When CN in Pnnm, No. 58 (external pressure of 16 GPa) is calculated with r2SCAN meta-GGA, the mean atomic volume is 5.9 Å^3/atom.
When TaPt in Pm-3m, No. 221 is calculated with EAM (force field), the mean atomic volume is 17.6 Å^3/atom.
When Ti4NiAg in P4/mmm, No. 123 ((110) biaxial strain, ε = -1%) is calculated with r2SCAN+rVV10, the mean atomic volume is 15.5 Å^3/atom.
When Ca2Pt2Al in Immm, No. 71 (uniaxial strain ∥ [001]: -1.5%) is calculated with DFT (PBEsol), the mean atomic volume is 20.7 Å^3/atom.
We ran SCAN on KWOsO6 in P312, No. 149 and found that its mean atomic volume is 15.3 Å^3/atom.
When CaMgO4 in P-1, No. 2 (P-1 configuration, 58% heteroatomic pairs) is calculated with HSE06 hybrid DFT, the mean atomic volume is 11.2 Å^3/atom.
When Pb3Sn2Se5 in I4/mmm, No. 139 ((001) biaxial strain, ε = +0.5%) is calculated with DFT (PBEsol), the mean atomic volume is 27.8 Å^3/atom.
We ran MS0 on Al3S4 in C2/m and found that its mean atomic volume is 17.6 Å^3/atom.